* cubic Ag<sub>2</sub>Ru<sub>2</sub>O<sub>7</sub> (silver ruthenium oxide) (No. 227), (331)-oriented surface: r²SCAN surface formation energy 1.1 J/m^2